Simulation summary

We ran r2SCAN-D4//ωB97X-D3(BJ) on gaseous ZnH(vinyl) (name: hydrido(vinyl)zinc) (remark: not checked against measurements; more diffuse functions might bind the anion more; the ion is at best metastable) and found that its adiabatic electron affinity is -0.25 eV and its anion vertical detachment energy is 0.33 eV. When the gas-phase ligand exchange InCl3 + SiH2Cl2 → InHCl2 + SiHCl3 is calculated with r2SCAN-D4//ωB97X-D3(BJ) (remark: not checked against measurements), the reaction enthalpy at 298 K is -8.0 kJ/mol. We ran rev-vdW-DF2 on the band of the Si-H stretch of SiH bonded to three Si (2 modes per cell) at the reacting site before the step SiH2Cl2(g) → SiHCl2* + H* (at two neighbouring top atoms (bare Si and bare Si)) on otherwise H-terminated Si(111) (computational cell 1.2 nm² in area) (remark: not checked against measurements) and found that its infrared intensity (per cell, field normal to the surface) is 27 km/mol. We ran r2SCAN+rVV10 on a C atom (bonded to O and Ru; one of 3 alike) of gaseous tricarbonyl(1,3-cyclohexadiene)ruthenium (Ru(chd)(CO)3) (one molecule in free space) and found that its bond length C-O is 1.15 Å and its bond length C-Ru is 1.91 Å. We ran r2SCAN+rVV10 on the reaction In* + 3 F* + 3 HBr(g) → In vacancy + InBr3(g) + 3 HF(g) at a top In atom (originally bonded to 6 F) on (01-12) surface of InF3 (periodic surface cell, 1.17 nm² in area) (remark: this method missed its lab check on which materials etch) and found that its overall reaction energy per atom removed is 2.57 eV. When the gas-phase dissociation ScEtCl2 → ScEtCl + Cl is calculated with ωB97M-V//ωB97X-D3(BJ) (remark: not checked against measurements), the bond dissociation energy at 0 K is 5.38 eV. We ran harmonic free energies on optB88-vdW//rev-vdW-DF2 on an adlayer of atomic N on Co/Si-terminated CoSi2(110) (1.21 nm² cell) (remark: not checked against measurements; rough, and ignores reactions; a lower bound, as no denser layer was counted) and found that its equilibrium coverage (200 °C, under 10 Pa of N2) is 4.9 per nm². When CHCHCO(ads) → CCHCO(ads) + H(ads) on the Rh(111) surface is calculated with harmonic transition-state theory on r2SCAN+rVV10//rev-vdW-DF2 (remark: the same calculation in rev-vdW-DF2 missed its lab check on barriers; the slab's lower magnetic state isn't used), the log10 of the forward rate constant in s⁻¹ (200 °C) is 8.9, the log10 of the forward rate constant in s⁻¹ (300 °C) is 9.6, the log10 of the forward rate constant in s⁻¹ (400 °C) is 10.1 and the log10 of the backward rate constant in s⁻¹ (300 °C, per site at unit coverages) is 8.0. We ran rev-vdW-DF2 on the reaction AlH(N(CH3)2)2* → AlH(N(CH3)2)* + N(CH3)2* on Al-terminated γ-TiAl(110) (remark: this method missed its lab check) and found that its activation barrier from the adsorbed reactant is 1.01 eV and its energy of the transition state relative to the gas-phase reactant is -1.85 eV. When the Σ13 (510)[001] symmetric tilt grain boundary in diamond-cubic C is calculated with GGA-PBEsol (remark: not checked against measurements; a lower structure may exist; the cut leaves faces that lie above the crystal's plain ones), the work of separation is 8.55 J/m². When CHNH2* on the N-terminated ε-TaN(10-11) surface is calculated with rev-vdW-DF2 (remark: this method missed its lab check), the formation energy (against CH4(g), NH3(g) and H2(g)) is -0.19 eV. We ran ωB97X-D3(BJ) on the gas-phase protolysis Pt(MeCp)(CH3)3 + N2H4 → Pt(NH2NH)(CH3)3 + MeCpH (MeCpH: 1-methylcyclopentadiene) and found that its reaction entropy at 298 K and 1 bar is 15.0 J/(mol K) and its zero-point contribution to the reaction enthalpy is -4.3 kJ/mol. When the fcc Ir Σ3(112)[1-10] symmetric tilt GB with B solute (interstitial site, solute coverage 5.52 atoms/nm²) is calculated with r²SCAN, the shortest B-Ir distance is 2.08 Å, the Bader charge of the B solute is 0.37 e and the expansion normal to the boundary, relative to the clean one is 0.20 Å. When the gas-phase dissociative ionization e⁻ + SeCl(NHMe) → SeCl + NHMe⁺ (rearranged) + 2 e⁻ is calculated with ωB97M-V//ωB97X-D3(BJ) (remark: not checked against measurements), the thermochemical threshold energy at 0 K is 8.40 eV. When an O atom (bonded to C and Al, and to Hf of the surface) of intact adsorbed AlMe2(OiPr) on amorphous HfO2 with a surface OH density of 6.7 nm⁻² (coverage = 0.84/nm2) is calculated with HSE06 ΔSCF on r2SCAN+rVV10 geometries (remark: not checked against measurements; one small patch, and a learned potential made the glass), the core-level O 1s binding-energy shift (relative to O bonded to C and Al in gaseous AlMe2(OiPr)) is -0.88 eV. We ran r2SCAN+rVV10 on the reaction P=O + NH3 → P(NH2)-OH of one molecule with one P=O bond in BPSG dielectric containing three boron and two phosphorus atoms per 14 silicon atoms (represented by Si28B6P4O75) (at one 1.45 Å bond picked for a low transition state, with the attacked P bonded to O at 1.45, O at 1.56, O at 1.57 and O at 1.58 Å, and the double bond's O to P at 1.45 Å, the 1st of 2 such, with the molecule beside it, before it reacts) (remark: the glass is a bond-switching model) and found that its Bader charge of the attacked P is 3.77 e, its Bader charge of the double bond's O is -1.47 e, its Bader charge of the molecule's N is -1.19 e and its Bader charge of the transferred H is 0.39 e. We ran HSE06 on a C-for-Ca substitution (CCa) in cubic calcium fluoride (remark: this charge state isn't settled) and found that its distance from the C atom to its nearest neighbour, F (charge +2) is 1.29 Å, its displacement of the C atom from the lattice site (charge +2) is 0.77 Å, its distance from the C atom to its nearest neighbour, F (charge 0) is 1.29 Å, its displacement of the C atom from the lattice site (charge 0) is 1.21 Å, its distance from the C atom to its nearest neighbour, F (charge -1) is 1.29 Å and its displacement of the C atom from the lattice site (charge -1) is 1.48 Å. When the C–C complex (CO–CO) in β-gallium oxide (most stable geometry for each charge state) is calculated with r²SCAN (remark: the supercell may bias an open shell's anisotropy; not checked against measurements), the slope of the formation energy with tensile biaxial strain in the (001) plane (charge +1, Fermi level at the valence band top) is -56 meV/% and the slope of the formation energy with tensile strain under uniaxial stress along [100] (charge +1, Fermi level at the valence band top) is 37 meV/%. We ran r²SCAN on a (100) slab of cubic copper in Fm-3m, no. 225 (Cu atom 1.73 Å beneath the top atom of a relaxed 1×1 slab, 16.1 Å thick, cleaved across a 1.79 Å interlayer gap) and found that its outward displacement from the bulk site is 0.01 Å, its lateral displacement from the bulk site is 0.00 Å, its Bader charge is 0.02 e and its shortest Cu-Cu distance is 2.488 Å. When the aqueous conversion of [WO2(C3H2O4)(OH)(H2O)]⁻ (distorted octahedral, singlet, ligand bound by 2 carboxyl O) to [WO2(C3H3O4)(OH)2(H2O)]⁻ (octahedral, singlet, ligand bound by 1 carboxyl O, protonated at carboxyl O) (balanced by liquid water; ligand, in any protonation state: malonate) is calculated with ωB97M-V/SMD//B3LYP-D4 with no outer waters (remark: not checked against measurements), the standard Gibbs energy change at 25 °C is 16.1 kJ/mol. We ran GGA-PBEsol on breithauptite (nickel antimonide) (structure optimized with r2SCAN) and found that its ballistic conductance per area (across the (0001) plane) is 0.807 ×10¹⁵ S/m², its ballistic conductance per area (across the (10-10) plane) is 0.793 ×10¹⁵ S/m², its ballistic conductance per area (across the (11-20) plane) is 0.800 ×10¹⁵ S/m² and its ballistic conductance per area (across the (10-11) plane) is 0.771 ×10¹⁵ S/m². When the gas-phase reaction AlH2(EtCp) → AlH(EtCp) + H is calculated with a collision-limit estimate on PBE0-D3(BJ) with Lindemann falloff (remark: not checked against measurements), the log10 of an upper bound on the rate constant in s⁻¹ (300 °C, in 100 Pa of N2) is -12.2. When the etch step *AlF3 + *O + HF(g) + HF(g) → *AlF3-F + *O-H + HF(g) (HF splitting its H-F bond over AlF3 and O, with a second HF as the proton's relay) on fluorinated α-Al2O3(0001), with 15.3 bridging F per nm² (1.37 nm² cell) is calculated with HSE06-D3(BJ)//r2SCAN+rVV10 (remark: not checked against measurements), the co-adsorption energy of both molecules before reaction (negative if bound) is -0.49 eV. We ran ωB97M-V/C-PCM//B3LYP-D4 on SiH2(SiH3)-Cl + H2O (aqueous Si-Cl cleavage assisted by HF, cluster model of halogen-etched Si) (with 3 extra explicit water molecules and 1 M etchant, via an associative route) (remark: this method missed its lab check) and found that its Gibbs energy of the reactant complex relative to the separated reactants (25 °C) is 29.0 kJ/mol, its Gibbs energy of the intermediate relative to the separated reactants (adduct, 25 °C) is 25.1 kJ/mol, its Gibbs energy of the second transition state relative to the separated reactants (Si-Cl breaks and H transfer, 25 °C) is 35.3 kJ/mol and its Gibbs energy of the product complex relative to the separated reactants (25 °C) is 19.2 kJ/mol. We ran optB88-vdW//rev-vdW-DF2 on bond scission in adsorbed C2H2 to give 2 CH* on Mo(111) (remark: not checked against measurements) and found that its reaction energy (each species adsorbed separately) is 0.06 eV. We ran HSE06 on vacancy-compensated Sc-doped Hf0.75Zr0.25O2 (monoclinic, P21/c) with 6.25% Sc on cation sites and 1.56% vacancies on O sites (relaxed lattice parameters and positions (zero stress), one Hf23Zr7Sc2O63 SQS, no configurational averaging) (remark: not checked against measurements) and found that its mean optical permittivity is 4.28. We ran r2SCAN+rVV10 on Pca2₁ Hf0.5Zr0.5O2 with 6.25% Er on cation sites, compensated by vacancies on 1.56% of O sites (film orientation (001), -2% biaxial strain, Hf15Zr15Er2O63 simulation cell, one quasi-random structure) and found that its effective coordination number of O is 3.4 and its mean bond length of O is 2.124 Å. We ran r²SCAN on SnO2 (space group P42/mnm) with 2.08% of the Sn atoms replaced by Mo (5.7×10²⁰ cm⁻³) (neutral dopants arranged periodically, fixed undoped r2SCAN cell, without spin-orbit interaction) (remark: not checked against measurements; dopant states pin the Fermi level, so the carrier count is an estimate) and found that its mean energy of the lowest majority-spin Mo d level in the conduction band (above the valence band edge) is 2.16 eV, its bottom of the lowest majority-spin Mo d level in the conduction band (above the valence band edge) is 2.16 eV, its top of the lowest majority-spin Mo d level in the conduction band (above the valence band edge) is 2.17 eV, its filling of the lowest majority-spin Mo d level in the conduction band is 92 % and its share on Mo of the lowest majority-spin Mo d level in the conduction band is 71 %. When Ge on Be's site in wurtzite BeO in P63mc (charge +2) is calculated with PBEsol (partly with r2SCAN force constants) + T-matrix (remark: not checked against measurements; the defect's scattering is probably a little low; a weak resonance can come from the cell's size), the resonant phonon-scattering frequency is 5.0 THz. When H-decorated N_Si near the (001) Si–Al2O3 interface (3.5 Å deep in Si, interface 1, top Al2O3/Si(001) interface) is calculated with HISS (remark: one site in one model; one charge is only metastable; the same calculation in HSE06 missed its lab check), the transition level above valence band of Si (-1/-2) is 1.45 eV. We ran HSE06 on lithium- and phosphorus-codoped wurtzite GaN, with 8.33% and 8.33% of cation sites occupied, respectively (relaxed lattice parameters and positions (zero stress), one Ga40Li4P4N48 SQS, no configurational averaging) (remark: not checked against measurements) and found that its lattice constant a is 3.166 Å and its lattice constant c is 5.159 Å. When the reaction [C5H7O2]* + TiCl4 → Cl* + [C5H7O2]TiCl3 at a full inhibitor layer of acetylacetone (enol) (bound by Hacac + NH2* → C5H7O2* + NH3; 3.4 per nm²), less one molecule per cell, on NH2/NH-terminated amorphous Si3N4 (4.3 NH2/nm², 4.3 NH/nm²) (at a gas pressure of 10 Pa, in a 1.16 nm² simulation cell) is calculated with transition-state theory on optB88-vdW//r2SCAN+rVV10 (remark: not checked against measurements; its edge-sharing tetrahedra may be unusually reactive; one patch of a glass that a learned potential made; the slab has a lower form; with estimated vibrations), the log10 of the net rate per site in s⁻¹, ignoring competing reactions (150 °C) is -18.9, the log10 of the net rate per site in s⁻¹, ignoring competing reactions (250 °C) is -15.5 and the log10 of the net rate per site in s⁻¹, ignoring competing reactions (350 °C) is -13.2.